Cu$_3$PBi in Pmm2 | PET-OMat-S (machine-learned potential) | B$_0$: 65 GPa
Ga$_3$Al$_2$N$_2$Sb$_3$ in Imm2 | PET-MAD-S 1.6 (machine-learned potential) | B$_0$: 75 GPa